Computed values

- monoclinic C2H3CuClN [P21/m, monoclinic], constrained to the C2H3AuClN lattice: r²SCAN+D3(BJ) mean distance to the nearest neighbour 1.326 Å, mean distance from the Cu site to its first shell of neighbours 1.802 Å
- cubic OsTa3 [Pm-3n, cubic], -1.5% axial strain in the [110] direction: MS2 density of states within about 0.2 eV of the Fermi level 0.579 states/eV per atom
- monoclinic HfLi2K2S4 [C2/m, monoclinic]: PET-OMAD-S+D3(BJ) (machine-learned potential) lowest optical phonon at the zone centre (negative if imaginary) 84.33 cm⁻¹
- tetragonal NiRhTa4 [I422, tetragonal]: PBEsol elastic constant C33 416.1 GPa, elastic constant C44 84.17 GPa, Poisson's ratio (Hill average) 0.350, longitudinal speed of sound in a polycrystal 4.737 km/s, transverse speed of sound in a polycrystal 2.278 km/s, elastic Debye temperature 302.8 K
- hexagonal MoNb2Se4Te2 [P-6m2, hexagonal]: vdW-DF-cx density of states within about 0.2 eV of the Fermi level 0.826 states/eV per atom
- hexagonal Ni5Mn [P-62m, hexagonal]: LDA density of states within about 0.2 eV of the Fermi level 1.576 states/eV per atom, spin polarisation near the Fermi level -7.61 %, largest spin moment on one atom 2.574 μB
- orthorhombic PtFeBaP2 [F222, orthorhombic], -4.5% axial strain in the [110] direction: HSE06 (remark: doubtful: it relaxed to a cell whose proportions differ from the given one's by over 8%) net moment 0.0 μB/atom
- hexagonal Ni3CaSi2 [P6/mmm, hexagonal]: PET-OMat-S (machine-learned potential) volume 14 Å³/atom